Simulation summary

r²SCAN run on rhombohedral HfO56Ti7V16 (space group R-3) finished: modulus of elasticity in shear = 38 GPa, Young's modulus (Y) = 71 GPa
r2SCAN+rVV10 run on Y4AlN3 (space group P63/mmc) finished: modulus of elasticity in shear = 84 GPa, Young's modulus (Y) = 206 GPa